compound, space group, functional, formation energy from the elements [eV atom⁻¹]
cubic K3AsSe3, P213, r2SCAN+rVV10, -1.1
orthorhombic ErNiSi2, Cmcm, r2SCAN+rVV10, -0.9
tetragonal LiGa2, P4/mmm, r2SCAN meta-GGA, -0.2
trigonal HgSnBiSb, P-3m1, r2SCAN meta-GGA, 0.1